[HSE] AgGeTe2 in Pmn21: calculated bandgap energy = 0.00 eV
[r²SCAN] tetragonal MoPt6In in P4/mmm: electric field gradient (EFG) Vzz at molybdenum nuclei = -2.58 ×10²¹ V/m², EFG asymmetry (Mo) = 0.00, Mo quadrupolar coupling constant CQ (absolute value) = 1.37 MHz, Mo NQR frequency ν_NQR (highest line) = 0.411 MHz, electric field gradient (EFG) Vzz at indium nuclei = 1.92 ×10²¹ V/m², EFG asymmetry (In) = 0.00
[r²SCAN] tetragonal Mn2CoGe in P4/mmm: bulk modulus B = 132 GPa
[r²SCAN] orthorhombic TaMoPt6 in Pmm2: closest Pt–Pt contact distance = 2.72 Å, shortest Mo–Pt distance = 2.74 Å, shortest Ta–Pt distance = 2.76 Å